Computed values

Formula & Space group & System & Method & Band gap calculated using HSE06 with 20% Hartree–Fock exchange [eV] \\
\hline
KAuO2 & C2/c, no. 15 & share: 20 & HSE06 with 20% exact exchange & 3.05 \\